First-principles data

## Ca2Ta2O7 [Fd-3m], erbium substitutional on calcium (Er_{Ca}), 1 in 8
PBEsol results
remark: doubtful
total magnetization of the cell: 2.264 μB
largest single-site spin moment (m_max): 2.505 μB